compound & space group & case & method & remark & result \\
\hline
tetragonal Al4N2AsSb & #115 & - & MS-B86bl & - & DOS near EF (about ±0.2 eV) 0.223 states/eV per atom \\
rutile VO2 & #136 & [001]–[100] shear strain: +4.5% & BEEF-vdW & - & DOS near EF (about ±0.2 eV) 0.543 states/eV per atom; spin polarisation near the Fermi level 99.49 %; maximum spin magnetic moment on a single atom 1.074 μB; strain energy 7.835 meV/atom; shear stress component 5.494 GPa \\
cubic Laves phase Mn2U & - & - & LDA & - & DOS near EF (about ±0.2 eV) 2.155 states/eV per atom; spin polarisation near the Fermi level 2.50 %; maximum spin magnetic moment on a single atom 0.696 μB \\
Co5Al4 & I4/mmm & - & PBEsol & - & DOS near EF (about ±0.2 eV) 1.088 states/eV per atom; spin polarisation near the Fermi level -44.23 %; maximum spin magnetic moment on a single atom 0.647 μB \\
cubic Al4ZrTa & #216 & fixed HfZrAl4 cell & r2SCAN & - & DOS near EF (about ±0.2 eV) 0.444 states/eV per atom \\
rhombohedral InCu2Pd4Y & #166 & - & PBEsol & doubtful & DOS near EF (about ±0.2 eV) 0.468 states/eV per atom \\
monoclinic TaMgO2 & #12 & - & HSE06 & - & DOS near EF (about ±0.2 eV) 0.161 states/eV per atom; avg. Fermi velocity vF 9.188 10⁵ m/s \\
1T-VSeS & - & - & r2SCAN+rVV10+SOC & - & DOS near EF (about ±0.2 eV) 0.810 states/eV per atom \\